First-principles data

[r2SCAN+rVV10] monoclinic C4H14ClErO9 in C2/c: nearest neighbours (H–O) = 0.98 Å, nearest neighbours (H–C) = 1.09 Å, nearest neighbours (C–O) = 1.26 Å, nearest neighbours (H–Cl) = 2.12 Å, nearest neighbours (Er–O) = 2.26 Å
[r2SCAN+rVV10] monoclinic Zn2PbCs2Se4 in C2/m: electrons per atom (filled shells, Cs 5p) = 6.0, band centre from the valence band top (filled shells, Cs 5p) = -8.71 eV, electrons per atom (filled shells, Pb 6s) = 2.0, band centre from the valence band top (filled shells, Pb 6s) = -6.98 eV, electrons per atom (filled shells, Pb 6p) = 1.6, electrons per atom (filled shells, Zn 3d) = 10
[r²SCAN] La3Au2Ge4 in C2/m: elastic constant (C46) = -6.5 GPa
[r2SCAN+U] tetragonal Fe2La2BaO7 in I4/mmm: electron density of states mass = 24 m_e, effective density of conduction states at 300 K = 2.9e+21 per cm³, distance to the next conduction band of its spin = 0.00 eV, hole mass = 1.1 m_e, hole density of states mass = 2.9 m_e, effective density of valence states at 300 K = 1.2e+20 per cm³
[r²SCAN] orthorhombic IrCo2Mo in Cmcm (remark: metallic, and in good metals electrons carry most of the heat): bulk over shear modulus = 1.94, longitudinal sound speed = 5.79 km/s, transverse sound speed = 3.20 km/s, mean sound speed = 3.57 km/s, Debye temperature = 456 K, minimum lattice thermal conductivity = 1.3 W/(m K)
[r2SCAN + spin-orbit coupling] K2Sn3Cl8 in C2/m: valence spin splitting = 0.00 meV, valence spin splitting coefficient α = 0.00 eV Å, conduction spin splitting = 0.00 meV, conduction spin splitting coefficient α = 0.00 eV Å
[r²SCAN] SrMgAl4 in P6/mmm: quadrupole coupling size (Mg) = 0.240 MHz, highest NQR line (Mg) = 0.072 MHz, field gradient Vzz (Al) = 1.60 ×10²¹ V/m², field gradient's asymmetry (Al) = 0.00, quadrupole coupling size (Al) = 5.67 MHz, highest NQR line (Al) = 1.70 MHz
[r²SCAN] A-site-ordered perovskite Ru4Cu3SrO12: elastic constant (C11) = 418 GPa, elastic constant (C12) = 142 GPa, elastic constant (C44) = 82.7 GPa